formula & space group & theory & remark & formation energy referenced to the P4mm phases of TiNbMnRu and TiTaMnRu [meV per atom] \\
\hline
Ti3TaNb2Mn3Ru3 & Cmm2 & DFT-LDA & doubtful: it includes the strain energy of another functional's geometry & 0.136 \\
Ru$_{3}$Mn$_{3}$NbTa$_{2}$Ti$_{3}$ & Cmm2, orthorhombic & AM05 & doubtful: it includes the strain energy of another functional's geometry & 0.547 \\